Simulation summary

Formula & Case & Theory & Remark & Adsorbate-induced vacuum level shift relative to the adsorbate-free surface [eV] \\
\hline
hydroxylated m-HfO2(-111) with terminal and bridging OH coverages of 2.3 and 2.3 nm⁻² & adsorbed product of the step O-W(NtBu)2(NMe2)* + H2O → O-W(NtBu)2(OH)* + HNMe2 (earlier: W(NtBu)2(NMe2)2 binds at O-H and loses NMe2 as HNMe2), surface coverage 0.76 nm⁻² & r2SCAN on r2SCAN+rVV10 geometries & the product may have lower forms & -0.90 \\